Formula  System  Theory  Remark  Adsorption energy of the intact molecule, negative when bound [eV]
amorphous SiO2 with 4.1 OH per nm²  (benzene)(1,3-cyclohexadiene)ruthenium adsorbed, 1.45 nm² cell  r2SCAN+rVV10  not checked against measurements; one patch of a glass that a learned potential made; the slab has a lower form  -1.08